{"compound": "NH-covered TiN(111) with one group on every site that the next nitrogen layer would occupy", "system": "reaction N-H* + Ru(EtCp)2 → N-Ru(EtCp)* + EtCpH (Ru(EtCp)2 = bis(ethylcyclopentadienyl)ruthenium), lateral cell area: 0.93 nm²", "method": "r2SCAN+rVV10", "remark": "not checked against measurements", "reaction energy to the fully separated products, referenced to the separated reactants [eV]": 0.76}
{"compound": "α-cristobalite SiO2(101) with 4.9 NH2 per nm²", "system": "etch step (*O)3Si(NH2) + HF(g) + NH3(g) → (*O)2SiF(NH2) + *OH + NH3(g) (HF breaking the Si-O back bond, with NH3 as the proton's relay), periodic slab with a lateral area of 1.63 nm²", "method": "HSE06-D3(BJ)//r2SCAN+rVV10", "remark": "r2SCAN+rVV10 missed its lab check on barriers; a better way to the gas may need less; the surface is metastable, as it has a lower form", "overall activation barrier including desorption (largest uphill energy difference from any state to a later one) [eV]": 1.42}
{"compound": "gas-phase reaction W(NtBu)2(NEtMe)2 → W(NtBu)2(NEtMe) + NEtMe", "method": "PBE0-D3(BJ)", "W-N bond length to the leaving ligand in the reactant [Å]": 1.961, "total Wiberg-Mayer bond order to the leaving ligand": 0.90, "relaxed force constant (1/compliance constant) of the scissile bond [N/m]": 374, "atoms-in-molecules (AIM) charge on the leaving ligand in the reactant [e]": -0.49, "De (frozen fragment geometries) [kJ/mol]": 378}
{"compound": "gaseous SiF3(NHMe)", "system": "name: trifluoro(methylamino)silane", "method": "ωB97M-V//ωB97X-D3(BJ)", "remark": "not checked against measurements; the ion is at best metastable", "vertical detachment energy (VDE) of the anion [eV]": 1.64}
{"compound": "isolated TiO2(100) slab of 4 cation layers cleaved from bulk anatase (I41/amd)", "system": "before adsorption", "method": "HSE06 on r2SCAN+rVV10 geometries", "remark": "not checked against measurements", "surface formation energy (mean of both faces) [J m-2]": 0.63, "magnitude of the vacuum potential step across the slab [eV]": 0.00}
{"compound": "surface reaction RhCl(PF3)2* + AlCl3* ⟶ Rh(PF3)2* + AlCl4* on the Al/Rh-terminated RhAl(110) slab", "method": "harmonic transition-state theory on RPBE//rev-vdW-DF2", "remark": "only an estimate, as no saddle converged; further bonds break past the saddle", "log10(kf/s⁻¹) at 200 °C, per site at unit coverages": 0.4, "log10(kf/s⁻¹) at 300 °C, per site at unit coverages": 2.4, "log10(kf/s⁻¹) at 400 °C, per site at unit coverages": 3.9, "log10 of the reverse reaction rate per site in s⁻¹ at unit coverages and 300 °C": -2.0}
{"compound": "HfO2 on In-terminated InAs(001)", "system": "Hf atom (bonded to 7 O at 1.92 to 2.53 Å; 3.5 Å into the amorphous HfO2 from the interface) in a stack", "method": "r2SCAN ΔSCF on HSE06 geometries", "remark": "atoms' shifts narrowly missed their lab check; one small model of the interface; the frozen core made Hf's shifts 21% too large in test molecules", "Hf 4f binding energy shift relative to the average inside the amorphous HfO2 [eV]": -0.16}
{"compound": "gaseous LaEtCl2", "system": "name: dichloro(ethyl)lanthanum", "method": "binary-encounter-Bethe (BEB) theory on Hartree-Fock orbitals with an ωB97M-V threshold", "remark": "not checked against measurements; Hartree-Fock's electronic state may differ from DFT's", "peak value of the total electron ionisation cross-section Q_ion [Å²]": 17.1, "energy of the electron-impact ionisation cross-section maximum [eV]": 69}
{"compound": "polar orthorhombic (Pca21) HfO2 with Ca on 3.12% of the cation sites and compensating vacancies on 1.56% of the O sites", "system": "(111) film at 0% biaxial strain, one quasi-random Hf31CaO63 cell, uniform polarization reversal through the tetragonal structure", "method": "r2SCAN+rVV10", "remark": "not checked against measurements", "energy barrier for polarization reversal [meV per formula unit]": 66.8, "E_reversed − E_initial (dopants fixed in place) [meV per formula unit]": 17.3, "ferroelectric polarization Ps along c, half of the total reversal 2P_s [μC/cm2]": 49.4, "out-of-plane component of the spontaneous polarization (Ps) [μC/cm2]": 28.8}
{"compound": "gaseous SiMeCl", "system": "name: chloro(methyl)silicon", "method": "ωB97M-V//ωB97X-D3(BJ)", "remark": "not checked against measurements", "VIE [eV]": 8.96, "AIE [eV]": 8.57, "EA (vertical) [eV]": 0.53, "vertical detachment energy (VDE) of the anion [eV]": 0.88}
{"compound": "gaseous Mo(allyl)3", "system": "name: tris(allyl)molybdenum", "method": "ωB97M-V//ωB97X-D3(BJ)", "spin degeneracy of the electronic ground state": 2}
{"compound": "Tc–Hg pair (neutral atoms, isolated)", "system": "lowest-energy state found, ratio of the interatomic potential to the unscreened nuclear repulsion", "method": "scalar-relativistic r2SCAN", "remark": "not checked against measurements; r2SCAN's free Tc atom has a configuration that isn't the lowest in CCSD(T)", "Coulomb screening factor for atoms 1.8 Å apart": 0.000371, "Coulomb screening factor for atoms 2 Å apart": 0.000168, "Coulomb screening factor for atoms 2.2 Å apart": 5.77e-05, "Coulomb screening factor for atoms 2.4 Å apart": 5.3e-06, "Coulomb screening factor for atoms 2.6 Å apart": -1.6e-05}